Calculated properties

crystal & system & theory & remark & minimum vacancy–ruthenium separation after structural relaxation [angstrom] & minimum vacancy–oxygen separation after structural relaxation [angstrom] & minimum vacancy–hafnium separation after structural relaxation [angstrom] \\
\hline
Ru/o-HfO2/Ru stack in short circuit ((111)-oriented Pca2_1 film, (0001)-oriented metal) & 6 cation planes thick, hcp Ru strained to fit the film, abrupt single-domain model, polarization counted from cubic fluorite, polarized from bottom to top, with one O vacancy in the outermost layer at the top interface, one per 45 Å², neutral cell & r2SCAN+rVV10 & not checked against measurements & 2.25 & 2.18 & 2.06 \\